{"compound": "galena (lead sulfide)", "system": "lead-site bismuth (BiPb), using elemental reference phases for the atomic chemical potentials", "method": "HSE06", "remark": "not checked against measurements", "E_form (E_F at midgap) [eV]": 0.56, "favoured charge state with the Fermi energy at the middle of the band gap [e]": 1, "ΔE_f(q = +1) with the Fermi energy at the VBM [eV]": 0.15}
{"compound": "wurtzite beryllium oxide", "system": "potassium interstitial (Kᵢ), using elemental reference phases for the atomic chemical potentials", "method": "r²SCAN with HSE06 band edges", "remark": "a lower state may be missing; not checked against measurements", "E_form (E_F at midgap) [eV]": 10.76, "favoured charge state with the Fermi energy at the middle of the band gap [e]": 1}
{"compound": "Al₇BN₈", "space_group": "Cm, monoclinic", "system": "palladium interstitial (Pdᵢ), atomically ordered alloy, each species in equilibrium with its pure elemental phase", "method": "r²SCAN with HSE06 band edges", "remark": "a lower state may be missing; not checked against measurements", "E_form (E_F at midgap) [eV]": 3.27, "favoured charge state with the Fermi energy at the middle of the band gap [e]": 0.00}
{"compound": "ordered In₀.₂₅Al₀.₇₅As", "space_group": "P-43m, cubic", "system": "indium-site beryllium (BeIn), atomically ordered alloy, each species in equilibrium with its pure elemental phase", "method": "r²SCAN with HSE06 band edges", "remark": "not checked against measurements", "E_form (E_F at midgap) [eV]": 0.32, "favoured charge state with the Fermi energy at the middle of the band gap [e]": -1}